Simulation summary

PbGe2Cl6 [C2/m], under uniaxial strain of -1% in the [100] direction by optB88-vdW -> mean electron mass 0.51 electron masses
Na2PbMnP2O8 [P-3m1] by r2SCAN meta-GGA (remark: doubtful) -> mean electron mass 1.98 electron masses
CaLu2O4 [Fd-3m] by DFT (PBEsol) -> mean electron mass 0.39 electron masses
InGaAl6As8 [Cm] by DFT (PBEsol) -> mean electron mass 0.11 electron masses
hafnium dioxide [Pbca] by vdW-DF3-opt1 -> mean electron mass 0.92 electron masses
LaH2Br [R-3m] by r²SCAN+D3(BJ) -> mean electron mass 2.42 electron masses
CdMg7S6Se2 [P3m1] by DFT (PBEsol) -> mean electron mass 0.26 electron masses
FeSi2 [Cmce], at 2 GPa by HSE06 hybrid DFT (remark: doubtful: two programs disagree under PBEsol) -> mean electron mass 2.73 electron masses
Cs2H2SSe [P-1], at 1.5 GPa by AM05 -> mean electron mass 0.43 electron masses
TiTcPtAl [F-43m] by MS2 (remark: doubtful) -> mean electron mass 0.51 electron masses
AlB4N5 [I-4], +1.5% uniaxial strain along [001] by GFN1-xTB (tight binding) -> mean electron mass 1.88 electron masses
HfO3 [Cmcm], biaxial ε_∥ = -1%, (010) plane by MS0 -> mean electron mass 0.90 electron masses
C14H14Cl2N2OZn [P-1] by r²SCAN+D3(BJ) (remark: doubtful) -> mean electron mass 5.27 electron masses
C6Al2Cl10N2S4 [P-1], at 1 GPa by rVV10 (remark: doubtful) -> mean electron mass 1.68 electron masses
copper(II) metavanadate [P-1], under uniaxial strain of +1% in the [001] direction by HISS -> mean electron mass 2.35 electron masses
CH4N2Se [Pmc21], +1.8% shear strain between [100] and [001] by rVV10 -> mean electron mass 2.20 electron masses
Rb2TeO2F4 [I4/m] by SCAN -> mean electron mass 0.90 electron masses
urea (CH4N2O) [P-421m] by rVV10 -> mean electron mass 0.74 electron masses
Ca10N4SeS3 [P1] by SCAN -> mean electron mass 0.37 electron masses
C10H12O8 [P-1], at 1.5 GPa by HSE06+D3(BJ) (remark: doubtful) -> mean electron mass 4.98 electron masses
GaAl6NAs6 [Cm] by r2SCAN meta-GGA -> mean electron mass 0.18 electron masses
trilithium tantalate [Pmn21], at 5 GPa by DFT-LDA -> mean electron mass 1.01 electron masses
Al4CO4 [Cmc21], +1% uniaxial strain along [001] by r2SCAN meta-GGA -> mean electron mass 0.39 electron masses
InBiSb2S3Te3 [Cm], Cm site ordering, fraction of unlike pairs = 100% by DFT-LDA -> mean electron mass 0.16 electron masses